{"formula": "Al4P2AsSb", "sg": "P3m1", "xc": "BEEF-vdW", "hole mass (harmonic mean over directions) [m_e]": 0.292}
{"formula": "In3N2Y9", "sg": "P-3m1", "case": "Sn replacing In (Sn_In) (site 2 of 2), sublattice concentration 1/6", "xc": "SCAN+rVV10", "density of states within about 0.4 eV of the Fermi level [states/eV per atom]": 0.725}
{"formula": "InMn2O6Ta", "sg": "R3", "xc": "PBEsol", "largest spin moment on one atom [μB]": 4.104}
{"formula": "MgN2Zn2(10-11) surface", "sg": "P-3m1", "case": "t_film = 10.2 Å", "xc": "r2SCAN", "surface energy [J/m2]": 1.1}
{"formula": "Co3RhSc2Sn2", "sg": "Fmmm", "xc": "MACE-MPA-0 (machine-learned potential)", "bulk modulus [GPa]": 119}
{"formula": "SrTe2(100) surface", "sg": "I4/mcm", "case": "t_film = 13.8 Å", "xc": "WC", "computed band gap [eV]": 0.8}
{"formula": "InMg9Sn2", "sg": "P4/mmm", "case": "Zn replacing In (Zn_In), sublattice concentration 1/4", "xc": "r2SCAN+SOC", "remark": "doubtful: it includes the strain energy of another functional's geometry", "substitution energy [eV]": 0.5}
{"formula": "Ba3SrCa4Sn4", "sg": "Pm", "xc": "AM05", "remark": "doubtful: it includes the strain energy of another functional's geometry", "energy of mixing from BaCaSn and SrCaSn in the Pnma structure [meV/atom]": 2.126}
{"formula": "C3N6Y2", "sg": "C2/m", "case": "Cl replacing N (Cl_N) (site 3 of 3), Cl doping level: 8.33%", "xc": "HSE06", "mean distance from the doped site to its nearest neighbour [Å]": 2.817, "change in volume per atom [%]": 20.31}
{"formula": "Cl5CsRbTl", "sg": "Imm2", "xc": "r2SCAN", "volume [Å³/atom]": 36}
{"formula": "ordered In1.5Al2.5N3P", "sg": "P3m1", "case": "Ge replacing Al (Ge_Al) (site 2 of 5), sublattice concentration 1/15", "xc": "r2SCAN+SOC", "density of states within about 0.4 eV of the Fermi level [states/eV per atom]": 0.078}
{"formula": "NiCu8Ga6", "sg": "R-3", "xc": "PET-OMat-S (machine-learned potential)", "lowest optical phonon at the zone centre (negative if imaginary) [cm⁻¹]": 26.62}
{"formula": "Sr12Ag3Pt", "sg": "R-3", "xc": "MACE-MPA-0 (machine-learned potential)", "transverse speed of sound in a polycrystal [km/s]": 1.491, "elastic Debye temperature [K]": 138.1}
{"formula": "ordered Cd0.25Hg0.25Zn0.5S", "sg": "Pm", "case": "neutral Cd-on-Zn antisite defect (Cd_Zn) (site 2 of 2), supercell size: 32 atoms, reference: pure elements", "xc": "r2SCAN+SOC", "remark": "doubtful: it includes the strain energy of another functional's geometry", "formation energy [eV]": 0.2}
{"formula": "ordered Hf1.5Zr0.5CSn(11-20) surface", "sg": "P3m1", "case": "t_film = 8.3 Å", "xc": "PBEsol", "density of states within about 0.2 eV of the Fermi level [states/eV per atom]": 0.504}
{"formula": "Ti10Si7", "sg": "P-31m", "case": "Ga substituting for Si (12-fold site), 1 in 14", "xc": "LDA", "density of states within about 0.4 eV of the Fermi level [states/eV per atom]": 0.777}
{"formula": "hafnium dioxide (HfO2)", "sg": "Pmn21", "case": "(010) surface plane, t_film = 10.2 Å", "xc": "MACE-MPA-0 (machine-learned potential)", "surface energy [J/m2]": 0.6}
{"formula": "CuAl7", "sg": "P1", "case": "neutral Al vacancy (next to 8 Al and 4 Cu), 32-atom cell", "xc": "PBEsol+D3", "density of states within about 0.4 eV of the Fermi level [states/eV per atom]": 0.356}
{"formula": "Ag2Pt7(0001) surface", "sg": "P-31m", "case": "t_film = 13.8 Å", "xc": "r2SCAN+SOC", "work function [eV]": 5.7}
{"formula": "Au3In2Pd4", "sg": "C2/m", "xc": "HSE06", "density of states within about 0.4 eV of the Fermi level [states/eV per atom]": 0.251}
{"formula": "Co3Ir4Ru", "sg": "P4/mmm", "xc": "PET-OMat-S (machine-learned potential)", "volume [Å³/atom]": 13}
{"formula": "LiNbO3-type lithium tantalate", "case": "Co replacing Li (Co_Li), sublattice concentration 1/8", "xc": "HSEsol", "computed gap between filled and empty levels [eV]": 1.782, "net spin moment of the cell [μB]": 2, "largest spin moment on one atom [μB]": 2.062}
{"formula": "SrCu12", "sg": "C2/m", "case": "neutral Cu interstitial, 26-atom cell", "xc": "r2SCAN", "density of states within about 0.4 eV of the Fermi level [states/eV per atom]": 0.310}
{"formula": "CaGa2Ni2", "sg": "I4/mmm", "case": "neutral Ca vacancy defect (v_Ca), calculated in a cell of 25 atoms", "xc": "PBEsol", "density of states within about 0.4 eV of the Fermi level [states/eV per atom]": 0.601}